DFT results

cubic RuSi [No. 221], tantalum diffusing interstitially / r2SCAN meta-GGA (remark: not checked against measurements) / energy of the true interstitial above the lowest form, where it takes a host atom's site 2.07 eV